Simulation summary

Task: estimate the PBE0 result for a Zr_Hf-Lu_Hf pair in monoclinic HfO2.
Answer: binding energy ((Lu_Hf–Zr_Hf)^1+ formed from Lu_Hf^1+ + Zr_Hf^0, positive means attraction) 0.01 eV, binding energy ((Lu_Hf–Zr_Hf)^0 formed from Lu_Hf^0 + Zr_Hf^0, positive means attraction) 0.00 eV and binding energy ((Lu_Hf–Zr_Hf)^1- formed from Lu_Hf^1- + Zr_Hf^0, positive means attraction) 0.02 eV